Computed values

Si-N bond scission by aqueous HF in Si(NH₂)₂F-NHSiH₃ (a model cluster for Si3N4), explicit solvation by 2 further H2O, 1 mol dm⁻³ etchant, by an associative mechanism
functional: r²SCAN-D4/SMD//B3LYP-D4
remark: this method missed its lab check; the change with temperature is unreliable; probably overstates the barrier, as another protonated group would leave first; ωB97M-V's Si-N barriers are far below those from measured etch rates
base-10 logarithm of the per-bond Eyring rate in s⁻¹ at 80 °C and an etchant concentration of 1 mol L⁻¹: 5.6

(110) face of bare tungsten, ordered monolayer of the alkyne C6H10 (R-C≡CH → RCC* + ½ H2, R = butyl), 4.04 molecules per square nanometre, with 2 in the computational cell
functional: r²SCAN+rVV10 on rev-vdW-DF2 geometries
remark: this kind of calculation missed its lab check; such changes were mostly too negative
ΔΦ: -1.17 eV

zincblende Si₀.₅Ge₀.₅ in F4̄3m, #216, fluorine–vacancy defect pair (Fᵢ–V_Ge), ordered alloy, ground-state structure in each charge state
functional: r²SCAN
remark: the spin is unsure; not checked against measurements
min eig(Pij), elastic dipole tensor, q = -1, EF − E_VBM = 0 (positive for expansion): -4.6 eV
intermediate principal value of the elastic dipole tensor (positive = expansive) for charge state -1, Fermi level at the VBM: -4.4 eV
highest elastic dipole principal value for the defect with charge -1, Fermi level at the top of the valence band (expansion positive): 5.7 eV

cobalt metal (Co) in P6₃/mmc, #194, (0001) cleavage through a layer of substitutional Ru on Co sites, 4.78 Ru atoms/nm² (1 per 4 primitive in-plane cells), charge-neutral supercell, cleavage plane between atomic layers 1.98 Å apart, Ru in the crystal prior to cleavage
functional: GGA-PBEsol
Bader charge on Ru: -0.21 e
nearest Ru–Co separation: 2.457 Å
local magnetic moment on Ru: 0.10 Bohr magnetons
elongation along the sheet normal: 0.05 Å